{"formula": "rhombohedral HfTa₂SiC₃", "sg": "R3m", "xc": "SevenNet-l3i5 (machine-learned potential)", "G_Hill [GPa]": 78.49, "Hill Young's modulus E_H [GPa]": 209.5, "elastic stiffness constant C11 [GPa]": 414.2, "elastic stiffness constant C12 [GPa]": 181.6, "elastic stiffness constant C13 [GPa]": 128.5, "elastic stiffness constant C33 [GPa]": 262.5}
{"formula": "tetragonal HfMgTi₂As₂", "sg": "I4mm", "xc": "DFT-PBEsol", "G_Hill [GPa]": 43.21, "Hill Young's modulus E_H [GPa]": 115.2, "elastic stiffness constant C11 [GPa]": 130.6, "elastic stiffness constant C12 [GPa]": 96.11, "elastic stiffness constant C13 [GPa]": 99.36, "elastic stiffness constant C33 [GPa]": 211.8}
{"formula": "tetragonal MnCo₃Pd₂Ni₂", "sg": "P4̄m2", "xc": "DFT-PBEsol", "G_Hill [GPa]": 91.96, "Hill Young's modulus E_H [GPa]": 240.0, "elastic stiffness constant C11 [GPa]": 276.2, "elastic stiffness constant C12 [GPa]": 167.0, "elastic stiffness constant C13 [GPa]": 169.8, "elastic stiffness constant C33 [GPa]": 280.3}
{"formula": "hexagonal TiFeGe", "sg": "P6₃/mmc", "xc": "MACE-MPA-0 (machine-learned potential)", "G_Hill [GPa]": 51.36, "Hill Young's modulus E_H [GPa]": 138.8, "elastic stiffness constant C11 [GPa]": 278.9, "elastic stiffness constant C12 [GPa]": 162.1, "elastic stiffness constant C13 [GPa]": 86.82, "elastic stiffness constant C33 [GPa]": 207.7}
{"formula": "cubic RuVCoGa", "sg": "F4̄3m", "xc": "MACE-MPA-0 (machine-learned potential)", "G_Hill [GPa]": 80.69, "Hill Young's modulus E_H [GPa]": 214.8, "elastic stiffness constant C11 [GPa]": 273.1, "elastic stiffness constant C12 [GPa]": 180.9, "elastic stiffness constant C44 [GPa]": 117.4, "Poisson's ratio (Hill)": 0.331}
{"formula": "Fe2Co5Ni3", "sg": "C2/m", "xc": "MACE-MPA-0 (machine-learned potential)", "G_Hill [GPa]": 89.44, "Hill Young's modulus E_H [GPa]": 230.8, "Poisson's ratio (Hill)": 0.290, "longitudinal sound velocity v_l (polycrystalline) [km/s]": 5.911, "aggregate shear-wave velocity V_S [km/s]": 3.214, "Debye temperature (elastic) [K]": 477.5}
{"formula": "tetragonal Y₃Ru₂In", "sg": "P4/mmm", "xc": "PET-MAD-S 1.6 (machine-learned potential)", "G_Hill [GPa]": 45.92, "Hill Young's modulus E_H [GPa]": 116.9, "elastic stiffness constant C11 [GPa]": 182.8, "elastic stiffness constant C12 [GPa]": 35.56, "elastic stiffness constant C13 [GPa]": 57.40, "elastic stiffness constant C33 [GPa]": 114.2}
{"formula": "Hf4MgN2Te", "sg": "P-6m2", "xc": "SevenNet-0 (machine-learned potential)", "G_Hill [GPa]": 40.41, "Hill Young's modulus E_H [GPa]": 109.5, "elastic stiffness constant C11 [GPa]": 190.8, "elastic stiffness constant C12 [GPa]": 90.27, "elastic stiffness constant C13 [GPa]": 101.4, "elastic stiffness constant C33 [GPa]": 162.5}
{"formula": "orthorhombic Cd₄Hg₄Se₇Te", "sg": "Pmm2", "xc": "Stillinger-Weber (force field)", "G_Hill [GPa]": 23.14, "Hill Young's modulus E_H [GPa]": 60.28, "Poisson's ratio (Hill)": 0.302, "longitudinal sound velocity v_l (polycrystalline) [km/s]": 3.414, "aggregate shear-wave velocity V_S [km/s]": 1.817, "Debye temperature (elastic) [K]": 197.6}
{"formula": "rhombohedral Ca₄PdS₆", "sg": "R3̄c", "xc": "DFT-PBEsol", "G_Hill [GPa]": 22.62, "Hill Young's modulus E_H [GPa]": 58.94, "elastic stiffness constant C11 [GPa]": 84.33, "elastic stiffness constant C12 [GPa]": 38.76, "elastic stiffness constant C13 [GPa]": 27.76}
{"formula": "trigonal HfNbCSn", "sg": "P3̄m1", "xc": "PET-OMAD-S (machine-learned potential)", "G_Hill [GPa]": 79.11, "Hill Young's modulus E_H [GPa]": 200.4, "elastic stiffness constant C11 [GPa]": 234.6, "elastic stiffness constant C12 [GPa]": 82.57, "elastic stiffness constant C13 [GPa]": 105.5, "elastic stiffness constant C33 [GPa]": 230.8}
{"formula": "monoclinic Pt₂NiAg₃", "sg": "C2/m", "case": "on the lattice of Pt2NiCu3", "xc": "EAM (force field)", "G_Hill [GPa]": 83.97, "Hill Young's modulus E_H [GPa]": 234.6, "Poisson's ratio (Hill)": 0.397, "longitudinal sound velocity v_l (polycrystalline) [km/s]": 5.263, "aggregate shear-wave velocity V_S [km/s]": 2.177, "Debye temperature (elastic) [K]": 319.8}